DFT results

SrCu3O4 (strontium copper oxide) in Cmmm, No. 65, at 600 K / r2SCAN meta-GGA / lattice component of thermal conductivity (κ_l): 3.4 W/(m·K) / κ_L (isotopically pure): 3.4 W/(m·K) / lattice thermal conductivity at a grain size of 100 nm: 2.9 W/(m·K) / lattice contribution to the thermal diffusivity: 1.1 mm²/s / volumetric specific heat at constant volume: 2.96 MJ/(m³ K) / heat-capacity-weighted relative anharmonic linewidth (% of phonon frequency): 6.2
NdMnSbO in P4/nmm, at 300 K / r2SCAN meta-GGA / lattice component of thermal conductivity (κ_l): 6.2 W/(m·K) / κ_L (isotopically pure): 6.2 W/(m·K) / lattice thermal conductivity at a grain size of 100 nm: 4.2 W/(m·K) / lattice contribution to the thermal diffusivity: 3.4 mm²/s / volumetric specific heat at constant volume: 1.80 MJ/(m³ K) / heat-capacity-weighted relative anharmonic linewidth (% of phonon frequency): 1.1
AgAsO4 in C2/c, No. 15, at 300 K / r2SCAN meta-GGA / lattice thermal conductivity (κ_l) along [100]: 13 W/(m·K) / lattice thermal conductivity along the b axis: 4.4 W/(m·K) / lattice thermal conductivity along the c axis: 10 W/(m·K)
thulium monosilicate (Tm2SiO5) in P21/c, No. 14, at 300 K / r2SCAN meta-GGA / lattice component of thermal conductivity (κ_l): 3.7 W/(m·K) / κ_L (isotopically pure): 3.7 W/(m·K) / lattice thermal conductivity at a grain size of 100 nm: 2.6 W/(m·K) / lattice contribution to the thermal diffusivity: 1.5 mm²/s / volumetric specific heat at constant volume: 2.48 MJ/(m³ K) / heat-capacity-weighted relative anharmonic linewidth (% of phonon frequency): 2.0